OH-terminated α-cristobalite SiO2(101) with 4.9 OH nm⁻² as single silanols, reaction O-WF5* + glycol → O-WF4(OCH2CH2OH)* + HF (co-reactant's ligand exchange; following O-H* + WF6 → O-WF5* + HF; the grafted W is bonded to one O of the surface), 1.63 nm² cell
functional: transition-state theory on RPBE//r2SCAN+rVV10
remark: r2SCAN+rVV10 missed its lab check on barriers
base-10 logarithm of the forward reaction rate constant (s⁻¹) from the adsorbed complex at 400 °C: -0.3

dimer-reconstructed diamond(100)-(2×1) capped with one H per dimer atom, etch step (*C)2(*CH)CH + H2O(g) → (*C)2(*CH)C(OH) + H2(g) (H2O replacing H), 1.01 nm² cell
functional: transition-state theory on HSE06-D3(BJ)//r2SCAN+rVV10
remark: r2SCAN+rVV10 missed its lab check on barriers
log10 of the elementary-step rate per free surface site in s⁻¹ from the gas at p = 1 Torr and T = 25 °C: -70.6
log10 of the elementary-step rate per free surface site in s⁻¹ from the gas at p = 1 Torr and T = 250 °C: -38.2
log10 of the elementary-step rate per free surface site in s⁻¹ from the gas at p = 1 Torr and T = 600 °C: -20.7
log10 k (k in s⁻¹, reaction from the adsorbed state, 25 °C): -64.5

near-interfacial O_i defect in an a-Al2O3/a-InGaZnO4 stack, 4.4 Å into the amorphous InGaZnO4 from interface 1, bonded to 2 O at charge +2, bonded to 2 Ga + 1 Zn at charge -2
functional: DFT-r2SCAN
remark: one site in one model; one charge is only metastable; the glass itself may hold the carrier; the defect moves or rebonds away from this site; its depth differs with its charge; the same calculation in HSE06 missed its lab check
(+1/0) charge transition level above the VBM of amorphous InGaZnO4: -0.07 eV

third intermediate in breaking the Ge-O bond of the GeO2 model cluster Ge(OH)3-OGe(OH)3 with water, in water, 6 further explicit waters, in pure water, associative path; at this point: adduct
functional: ωB97M-V/SMD//B3LYP-D4
Wiberg bond index of the Ge–O bond to the leaving group: 0.21
IAO partial charge of the central Ge: 1.74 e
IAO charge q(O) of the leaving atom: -0.83 e

La2Hf2O7 glass, reaction Hf-O + H2O → Hf-OH + H-O of one molecule with one Hf-O bond, at one 2.03 Å bond picked for a low transition state, with the attacked Hf bonded to 6 O, and the leaving O to 1 Hf and 3 La at angles of 87°, 95° and 96° to the bond, in the product
functional: r2SCAN+rVV10
remark: a learned potential made the glass; other bonds change too; the molecule falls apart with no barrier; the attacked bond doesn't fully break
interatomic distance from the attacked Hf center to the leaving-group O: 2.35 Å
distance between the attacked Hf and the O of the molecule: 2.25 Å
O(molecule)–H(transferred) distance: 1.91 Å
interatomic distance between the departing O and the migrating H: 0.97 Å

bare monoclinic ZrO2(-111), N atom (bonded to 3 H, and to Zr of the surface; donating an H bond to O) of intact adsorbed NH3, coverage 0.75 per nm²
functional: HSE06 ΔSCF on r2SCAN+rVV10 geometries
remark: not checked against measurements
N 1s CLS relative to N coordinated to 3 H in an isolated NH3 molecule: 0.02 eV

bare (010) surface of β-Ga2O3, band of the rock of CH3 bonded to N (mixed with the antisymmetric deformation of CH3 bonded to N; the highest in wavenumber of 3 such; one mode per cell) at the reacting site after the step SiMe3(NMe2) → SiMe3* + NMe2*, 1.4 nm² cell
functional: DFT-PBEsol
remark: not checked against measurements; the product may have lower forms
out-of-plane IR intensity per cell: 0.8 km/mol

amorphous 1:1:4 indium-gallium-zinc oxide, O atom (bonded to 1 In and 3 Zn; 2.76 Å from the defect) at an O vacancy (charge 0; the missing O was bonded to 1 In and 3 Zn; nearest metals Zn at 1.5 Å, Zn at 1.6 Å, Zn at 1.6 Å, In at 2.4 Å and Zn at 3.6 Å)
functional: DFT-r2SCAN
remark: not checked against measurements; a learned potential made the glass; with the core hole its sign may differ
ΔEB(O 1s, initial state) with respect to the pristine-film O average: -0.13 eV
O 1s binding energy shift without final-state effects, relative to the same atom in the absence of the defect: 0.15 eV

aminated monoclinic HfO2(001), with 3.8 bridging NH2 and 3.8 bridging OH per nm², band of the O-H stretch of hydrogen-bonded OH bonded to two Hf (the higher in wavenumber of 2 such; one mode per cell) at the reacting site after the step N-H* + HfCl4 → N-HfCl3* + HCl, 1.1 nm² cell
functional: rev-vdW-DF2
remark: not checked against measurements; the product may have lower forms
out-of-plane IR intensity per cell: 0.7 km/mol

carbon-doped InP (F-43m) with a dopant concentration of 3.1×10²⁰ atoms/cm³ (1.56% of the indium replaced), periodic array of neutral dopants, at the undoped r2SCAN+rVV10 lattice, site symmetry 3m, no spin-orbit coupling
functional: LAK on r2SCAN geometries
remark: not checked against measurements; another form is close in energy, and other methods may prefer it; the conduction band edge is ill-defined
doping-induced energy shift of the lowest sublevel of the split minority-spin conduction band minimum: -0.329 eV
spectral weight of the lowest level of the split conduction band edge (minority spin): 18 %
change in energy with doping of the next-to-lowest level split from the bottom of the conduction band, for minority spin: -0.159 eV
minority-spin spectral weight carried by the second-lowest level arising from the splitting of the conduction band minimum (CBM): 46 %
minority-spin doping-induced shift of the third-lowest split conduction band edge level: 0.313 eV
percentage spectral weight of the third-lowest split CBM level, minority-spin channel: 33 %

a-InGaO (In:Ga = 3:1), O atom (bonded to 1 In and 2 Ga at 1.87 to 2.09 Å), defect-free, quenched sample 6
functional: DFT-r2SCAN
remark: such values missed their lab check; a learned potential made the glass
¹⁷O quadrupole coupling constant (C_Q): 5.56 MHz
asymmetry parameter η of the electric field gradient tensor: 0.29

Si-Si bond breaking in SiF2-Si by HF2⁻/NH4⁺ in water, edge site, ten-atom Si cage with H termination, (100)-face cluster model, 3 further explicit waters, etchant at 1 mol/L, its parts already together, an alternative to the lowest path found, associative path
functional: LC-ωPBE-D3(BJ)/SMD//B3LYP-D4
remark: this method missed its lab check; rough, as a constrained structure stands in for a saddle
ΔG‡(25 °C, largest rise from reactants or any earlier minimum): 71.4 kJ/mol

a bilayer of GaSe-type Ga2SSe (Se-Ga-Ga-S from the bottom) on GaS in AbbA CbbC stacking, sites lettered from the bottom, anions in capitals, strained to a common lattice
functional: rev-vdW-DF2
remark: not checked against measurements
E_VBM − E_vac (top side): -6.179 eV
conduction band edge with respect to the vacuum level above the slab: -4.457 eV

second intermediate formed when H2O2, without breaking its O-O bond, cleaves the Sn-O bond of Sn(OH)-OSnOH (cluster model of SnO) in water, 3 further explicit waters, etchant at 1 mol/L, a path on which the metal first binds the new group; at this point: with the bond whole and a new group other than water on the metal
functional: ωB97M-V/SMD//B3LYP-D4
Wiberg bond index of the Sn–O bond to the leaving group: 0.50
IAO partial charge of the central Sn: 1.12 e
IAO charge q(O) of the leaving atom: -0.87 e

SiMe3Cl adsorbed on β-Si3N4(10-10) with 4.5 NH2 and 4.5 NH per nm², coverage 0.76 per nm², intact
functional: RPBE-D3//r2SCAN+rVV10
remark: not checked against measurements
adsorption energy, defined as E(adsorbate/surface) − E(surface) − E(free adsorbate): -0.67 eV

OH-terminated a-Al2O3, reconstructed, then dosed with HF at 3.6 nm⁻², recoil ejection of AlF from the surface, kick along the outward normal to the group AlF as a whole with ligands that it shared with its neighbours, which has 5 Al-O and 1 F-Al bonds to the surface and whose Al lies 3.63 Å below the highest atom, 1.11 nm² cell at 0 K
functional: DFT-r2SCAN
remark: not checked against measurements; a learned potential made the glass
unrelaxed binding energy of AlF (cost of removal as a neutral unit, all atoms fixed): 14.04 eV